Computed values

* AgY2La2 [I4/mmm, tetragonal]: r²SCAN interband ε2 (0.5 eV) 45, interband ε2 (0.75 eV) 34, interband ε2 (1 eV) 31, interband ε2 (1.25 eV) 31, interband ε2 (1.5 eV) 29, interband ε2 (2 eV) 19
* Au4In [P21/c]: r²SCAN interband ε2 (3 eV) 8.0, interband ε2 (5 eV) 4.6
* Zn4Au3Pt2 [C2/m, monoclinic]: r²SCAN interband ε2 (3 eV) 8.9, interband ε2 (5 eV) 6.2
* Al3Mg6Ba2 [P-62m, hexagonal]: r²SCAN interband ε2 (0.5 eV) 83, interband ε2 (0.75 eV) 46, interband ε2 (1 eV) 25, interband ε2 (1.25 eV) 22, interband ε2 (1.5 eV) 18, interband ε2 (2 eV) 15